Al [Fm-3m], one phosphorus atom captured by a single vacancy by r2SCAN+rVV10 on rescaled r2SCAN geometries (remark: not checked against measurements) → log10 of the vacancy-to-host-atom ratio at which half of the phosphorus is trapped at 100 °C -39.0, log10 of the vacancy-to-host-atom ratio at which half of the phosphorus is trapped at 400 °C -22.0, log10 of the vacancy-to-host-atom ratio at which half of the phosphorus is trapped at 800 °C -14.2
RuO2 [P4_2/mnm], P bound to the Ru vacancy by PBEsol on rescaled r2SCAN geometries (remark: not checked against measurements; run without spin, though r2SCAN would give the crystal moments) → log10 of the vacancy-to-host-atom ratio at which half of the phosphorus is trapped at 100 °C -74.1, log10 of the vacancy-to-host-atom ratio at which half of the phosphorus is trapped at 400 °C -41.2, log10 of the vacancy-to-host-atom ratio at which half of the phosphorus is trapped at 800 °C -26.0
Ti2N [P42/mnm], P trapped at a vacancy of Ti by PBEsol on rescaled r2SCAN geometries (remark: not checked against measurements; the lowest interstitial has a host atom off its site, which may take a high barrier to reach; in the undisturbed crystal it would dissolve less, bind to vacancies more strongly and perhaps move faster) → log10 of the vacancy-to-host-atom ratio at which half of the phosphorus is trapped at 100 °C -19.9, log10 of the vacancy-to-host-atom ratio at which half of the phosphorus is trapped at 400 °C -11.3, log10 of the vacancy-to-host-atom ratio at which half of the phosphorus is trapped at 800 °C -7.3
WSi2 [I4/mmm], P trapped at a vacancy of Si by r2SCAN (remark: not checked against measurements) → log10 of the vacancy-to-host-atom ratio at which half of the phosphorus is trapped at 100 °C -109.3, log10 of the vacancy-to-host-atom ratio at which half of the phosphorus is trapped at 400 °C -60.5, log10 of the vacancy-to-host-atom ratio at which half of the phosphorus is trapped at 800 °C -37.9